DFT results

formula	system	theory	remark	result
α-cristobalite SiO2(101) slab with 4.9 single Si–OH groups per square nanometer of surface	reaction O-GeMe3* + H → O-GeMe2* + CH4 (ligand's removal by a hydrogen atom; following O-H* + GeMe4 → O-GeMe3* + CH4; the grafted Ge is bonded to one O of the surface), computational cell spanning 1.63 nm^2	HSE06-D3(BJ)//r2SCAN+rVV10	not checked against measurements	reactant adsorption energy (negative if bound) 0.00 eV; net energy change from isolated reactants to isolated products -1.08 eV; reaction energy from isolated reactants to adsorbed products (before desorption) -1.27 eV; ΔE_des (gaseous product) 0.19 eV
H/Si(110) surface, H-covered everywhere but the reaction site	reaction Ge2H6(g) → Ge2H5* + H* (dissociative adsorption) at two top atoms that face each other across a trough (bare Si and bare Si), 1.25 nm² simulation cell	r2SCAN+rVV10	not checked against measurements	adsorption energy before reaction (negative if bound) -0.31 eV; product energy referenced to the separated reactants -2.64 eV
Ge(110) with a single hydrogen atom chemisorbed on each first-layer germanium atom	etch step (*Ge)(*GeH)2Ge(OCH3) + HF(g) → (*Ge)(*GeH)GeF(OCH3) + *GeH2 (HF breaking the Ge-Ge chain bond), lateral cell size: 1.36 nm²	HSE06-D3(BJ)//r2SCAN+rVV10 with a ωB97M-V cluster correction	not checked against measurements	reactant adsorption energy (negative if bound) -0.43 eV; relative energy of the product (separated reactants = 0) 0.58 eV